Simulation summary

tetragonal In2 Ni1 in I4/mmm | DFT (PBE) | E_f: 0.03 eV atom⁻¹
cubic Ni1 Ti2 in Fm3̄m | DFT (PBEsol) | E_f: 0.06 eV atom⁻¹; vs lab value: Ni1 Ti2 (Fd-3m): formation enthalpy -20 kcal/mol (298 K)
hexagonal Nb1 P1 in P6₃/mmc, initially wurtzite | PET-OMAD-S (machine-learned potential) | E_f: -0.60 eV atom⁻¹
tetragonal Li1 Si2 Y2 in P4/mbm | DFT (PBE) | E_f: -0.67 eV atom⁻¹